DFT results

| Crystal | Theory | Optical dielectric constant ε<sub>∞</sub> at the center of a thin slab, perpendicular to the surface |
|---|---|---|
| pristine AlN (10-10) facet | r²SCAN on r²SCAN+rVV10 geometries | 4.4 |